DFT results

HgCd2Zn3Te6 (space group P3m1)
functional: DFT-PBEsol
K_0: 45 GPa

Ga4Al3Sb7 (space group R3m)
functional: DFT-PBEsol
K_0: 53 GPa

Al2Tl2SSe3 (space group P3m1)
functional: DFT-PBEsol
K_0: 55 GPa

MgZn4S5 (space group R3m)
functional: PET-OMAD-S (machine-learned potential)
K_0: 71 GPa

Ta3MoGe2C2 (space group P3m1)
functional: DFT-PBEsol
K_0: 229 GPa

Hf3S5Te (space group R3)
functional: rVV10
K_0: 34 GPa

Sr3Se2Te (space group P-3m1)
functional: DFT-PBEsol
K_0: 42 GPa

MgCdSe2 (space group I-42d)
functional: DFT-r2SCAN
K_0: 51 GPa

Al7As5Sb2 (space group I-4m2)
functional: PET-OMat-S (machine-learned potential)
K_0: 61 GPa

Na3AuI2 (space group I4/mmm)
functional: PET-MAD-S 1.6 (machine-learned potential)
K_0: 18 GPa

Bi2SbS (space group R-3m)
functional: DFT-r2SCAN
K_0: 61 GPa

NbRh2Cu (space group Fm-3m)
functional: DFT-HSE06
K_0: 239 GPa

Ba2SH2 (space group P-3m1)
functional: PET-OMAD-S (machine-learned potential)
K_0: 36 GPa

HfZr2Ag (space group P4/mmm)
functional: DFT-PBEsol
K_0: 112 GPa

Ca3GaO (space group Pm-3m)
functional: MACE-MPA-0 (machine-learned potential)
K_0: 53 GPa

Pt4S3O (space group I-42m)
functional: DFT-PBEsol
K_0: 156 GPa

Si4GeSn3 (space group R3m)
functional: PET-OMAD-S (machine-learned potential)
K_0: 60 GPa

InAlGaAs2P (space group Cm)
functional: PET-OMAD-S (machine-learned potential)
K_0: 65 GPa

HgIn2Te2Se2 (space group P2)
functional: optB88-vdW
K_0: 29 GPa

Ta7NbPt2 (space group Amm2)
functional: MACE-MPA-0 (machine-learned potential)
K_0: 204 GPa

CsRb2MgI5 (space group Immm)
functional: DFT-PBEsol
K_0: 13 GPa

TiIrAg2 (space group P4/mmm)
functional: PET-OMat-S (machine-learned potential)
K_0: 148 GPa

Cs2SrCaI6 (space group Fm-3m)
functional: PET-MAD-S 1.6 (machine-learned potential)
K_0: 15 GPa

HfMnGa (space group I4mm)
functional: DFT-HSE06
K_0: 148 GPa

LuTlSSe (space group P-6m2)
functional: SevenNet-l3i5 (machine-learned potential)
K_0: 43 GPa

RhClI2 (space group C2/m)
functional: optB88-vdW
K_0: 21 GPa

Li2HgPbO4 (space group I-42m)
functional: DFT-PBEsol
K_0: 54 GPa

Ti2Co3Al (space group Cmmm)
functional: PET-OMat-S (machine-learned potential)
K_0: 163 GPa

Co2AgAl (space group P3m1)
functional: EAM (force field)
K_0: 130 GPa

CaAuZn2Sn (space group I4mm)
functional: DFT-HSE06
K_0: 62 GPa

YGaAl2N4 (space group Pmm2)
functional: DFT-HSE06
K_0: 172 GPa

La2CuGa (space group Pmm2)
functional: DFT-PBEsol
K_0: 54 GPa